* LiSr3IrO6 (R-3c), Fe substituting for Ir, 1 in 4: r²SCAN lattice parameter along the a axis 9.595 angstrom, c 11.07 angstrom, doped-site bond distance d$_{avg}$, averaged over the 6 nearest neighbours 1.883 angstrom, change in cell volume per atom -1.176 %
* Sc4Co3Ga (P4/mmm): GGA-PBEsol lattice parameter along the a axis 3.114 angstrom, c 12.77 angstrom
* Hf$_{4}$Zr$_{4}$C$_{7}$N (Cm): GGA-PBEsol near-Fermi-level density of states (DOS, window half-width ≈ 0.4 eV) 0.175 states/eV per atom
* Mg$_{4}$La$_{2}$PtPd (Amm2): GGA-PBEsol elastic-constant Debye temperature T$_{D}$ 254.0 K
* Cd5S4Te (I-4m2), (100) surface, 6.3 Å film: r2SCAN+rVV10 calculated bandgap energy 1.4 eV; vs measured: CdS0.8Te0.2 (alloy): optical gap 2.0 eV (film, direct allowed transition, Tauc plot)
* Rh$_{2}$B (Pnnm): HSE near-Fermi-level density of states (DOS, window half-width ≈ 0.2 eV) 0.544 states/eV per atom
* Mg$_{2}$Pd$_{5}$Ag$_{3}$Au$_{2}$ (Cm): EAM (force field) average volume per atom 17 A^3/atom
* AgCu$_{2}$Al$_{4}$ (Fmm2): HSE12s calculated bandgap energy 0.0 eV
* YLu$_{2}$ScO$_{6}$ (R3), neutral point defect $\mathrm{V_{Lu}}$ (site 1 of 2), supercell of 30 atoms: r²SCAN net μ$_{spin}$ per cell 3 μ_B, maximum atom-resolved spin moment 0.845 μ_B
* Nb2WMo6 (C2/m), (110) surface, 8.4 Å film: HSE03 near-Fermi-level density of states (DOS, window half-width ≈ 0.2 eV) 0.705 states/eV per atom
* Pd$_{2}$AgCu$_{3}$, (101) film, film thickness ~8 Å, {310}-oriented with respect to the parent cubic axes, Au in place of the outermost Cu: GGA-PBEsol calculated bandgap energy 0.0 eV
* ScIrCoGa (F$\bar{4}$3m): HSE calculated bandgap energy 0.0 eV